With GGA-PBEsol, we obtain for the band of the rock of CH3 bonded to N (the highest in wavenumber of 3 such; one mode per cell) at the reacting site before the step SiMe3* → SiMe2* + Me* (earlier: SiMe3(NMe2) dissociates at its bond to NMe2) on pristine Ru(0001) slab (1.0 nm² cell) (remark: not checked against measurements) an IR intensity per cell from the dynamic dipole normal to the surface of 2.1 km/mol.

Calculations on the band of the symmetric C-H stretch of CH3 bonded to C (4 modes per cell) at the reacting site after the step O-SiMe3* + [AlMe2(OiPr)]2 → O-Al2Me3(OiPr)2* + SiMe4 (earlier: SiMe3(NMe2) binds at O-H and loses NMe2 as HNMe2) on (101)-oriented alpha-cristobalite SiO₂ with 4.9 Q3 Si-OH surface sites per nm² (1.6 nm² cell) with GGA-PBEsol (remark: not checked against measurements; the product may have lower forms) yield an IR intensity per cell from the dynamic dipole normal to the surface of 9.1 km/mol.

Calculations on the band of the Si-Cl stretch of Cl bonded to Si (one mode per cell) at the reacting site after the step MoO2Cl2 → MoO2Cl* + Cl* on bare buckled-dimer Si(100)-p(2×2) surface (1.2 nm² cell) with r2SCAN+rVV10 (remark: not checked against measurements; the product may have lower forms) yield an IR intensity per cell from the dynamic dipole normal to the surface of 13 km/mol.